{"compound": "MgCoAl4", "space_group": "Pmma", "method": "r2SCAN", "D(E_F) [per eV per atom]": 0.24}
{"compound": "Sc2CoNiIn4", "space_group": "Amm2", "method": "r2SCAN", "D(E_F) [per eV per atom]": 0.63}
{"compound": "rhombohedral Ga7Ba12O", "space_group": "R-3, no. 148", "method": "r2SCAN", "D(E_F) [per eV per atom]": 0.35}
{"compound": "hexagonal FeZrC", "space_group": "P-62m, no. 189", "method": "r2SCAN", "D(E_F) [per eV per atom]": 0.36}
{"compound": "hexagonal Al3CoEr2", "space_group": "P6_3/mmc, no. 194", "method": "r2SCAN", "D(E_F) [per eV per atom]": 0.47}
{"compound": "tetragonal Au2ScCa", "space_group": "P4/mmm, no. 123", "method": "r2SCAN", "D(E_F) [per eV per atom]": 0.67}
{"compound": "monoclinic ZnAg11Ca", "space_group": "C2/m, no. 12", "method": "r2SCAN", "D(E_F) [per eV per atom]": 0.29}
{"compound": "TaW2Si6", "space_group": "C222", "method": "r2SCAN", "D(E_F) [per eV per atom]": 0.21}